Computed values

- AgW4 in I4/m, tetragonal: DFT-PBEsol (remark: without LO-TO splitting) highest-frequency Γ mode without LO–TO splitting 196 1/cm
- CdO4Zn3 in Pmmm, orthorhombic: vdW-DF2 formation enthalpy -1.4 eV atom⁻¹
- W3S8O in Cmmm: DFT-PBEsol N(E) within ~0.4 eV of EF 0.512 states/eV per atom
- MoPt3 in Pmmn, orthorhombic, (100) in-plane biaxial strain of +0.8%: MEAM (force field) strain energy per atom 2.100 meV per atom, ⟨σ∥⟩ (tension positive) 2.694 GPa
- GaInLi2Mg2O6 in C2, monoclinic: optB86b-vdW (remark: doubtful: it includes the strain energy of another functional's geometry) formation enthalpy -2.3 eV atom⁻¹
- AlAs3Ga3P in R3m, rhombohedral, under 4 GPa: DFT-HSE06 (remark: without LO-TO splitting) highest-frequency Γ mode without LO–TO splitting 407 1/cm
- Cd3HgSe2STe in Cm: r2SCAN+D3(BJ)-ATM formation enthalpy -0.6 eV atom⁻¹
- AgSe3Ta in Cmcm, orthorhombic: DFT-PBEsol N(E) within ~0.2 eV of EF 0.095 states/eV per atom, Hill shear modulus 34.12 GPa, Hill Young's modulus EH 90.01 GPa, Poisson's ratio (Hill) 0.319, polycrystalline longitudinal elastic wave velocity vl 3.888 km s⁻¹, speed of sound (shear waves, polycrystal) 2.003 km s⁻¹
- FeNiPd in I4mm, tetragonal: MACE-MPA-0 (machine-learned potential) min. optical phonon freq. at Γ (imag. as negative) 127.7 1/cm
- Hg2Mg3O5 in C2/m, monoclinic: DFT-r2SCAN density 8.035 g/cm^3, average distance from each atom to its closest neighbor 2.161 angstrom, lattice constant a 10.35 angstrom, unit-cell edge length b 3.098 angstrom, unit-cell edge length c 8.104 angstrom, conventional-cell β 118.2 °
- As2BeCsK2Rb in R3m, rhombohedral: DFT-r2SCAN lattice constant a 5.782 angstrom, unit-cell edge length c 27.58 angstrom, density 2.841 g/cm^3, average distance from each atom to its closest neighbor 2.916 angstrom
- Ag5Al3 in P4/mmm, tetragonal: MS-B86bl atomic volume 16 A^3/atom
- Cd5Cu in P4/mmm, tetragonal: DFT-PBEsol (remark: without LO-TO splitting) highest-frequency Γ mode without LO–TO splitting 158 1/cm
- As3SbSn2Zn2 in C2, monoclinic, (001) in-plane biaxial strain of -0.8%: DFT-HSE06 calculated minimum direct band gap 0.511 eV, strain energy per atom 1.212 meV per atom, ⟨σ∥⟩ (tension positive) -0.853 GPa
- AgSnY2 in Amm2, orthorhombic: HSE03 min. optical phonon freq. at Γ (imag. as negative) 76.27 1/cm
- kesterite Ag2Se4SiZn: MS-PBEl formation enthalpy -0.3 eV atom⁻¹